## hcp silver [#194], (10-10) surface, thickness t = 12.4 Å
EAM (force field) results
surface formation energy: 0.7 J/m^2
measured: Ag (Fm-3m): mean surface energy = 1.14 J/m² (crystal-vapor)